clean β-Si3N4(0001) slab, C atom (bonded to H, 2 C and Pt; one of 2 alike) of intact adsorbed Pt(MeCp)Me3, surface coverage 0.67 nm⁻² by r²SCAN ΔSCF on r²SCAN+rVV10 geometries (remark: its lab check passed, but had no case like this; the surface is metastable, as it has a lower form; partly dissociated, with a bond stretched by over 18%; at best metastable, as a reacted form is lower) -> C 1s binding energy (referenced to the vacuum level of the adsorbate-free surface, calibrated to one measured line) 290.14 eV
oxygen vacancy with 2 incorporated hydrogen atoms near the interface of amorphous SiO2 on amorphous InGaZnO4, within non-crystalline InGaZnO4, 2.2 Å from interface no. 2 by r²SCAN (remark: one site in one model; the defect moves or rebonds away from this site; an unsure charge correction; a lower structure may be missing; the passivant doesn't stay bonded at the defect; a nearby site is lower; a lower state of another sort isn't counted; includes a wider rearrangement of the stack; not checked against measurements) -> passivation energy gain relative to 2 free H atoms (positive = bound), for the Fermi level at EV in a-InGaZnO4 9.25 eV, binding energy of 2 H relative to free atoms (positive = bound), with the Fermi level at midgap of amorphous InGaZnO4 7.74 eV, binding energy against dissociation into 2 free H atoms (positive = bound), at EF = EC of amorphous InGaZnO4 6.23 eV